YPt₂Sn (P6₃/mmc, No. 194) by r2SCAN meta-GGA → shear modulus 54.1 GPa, Young's modulus 144 GPa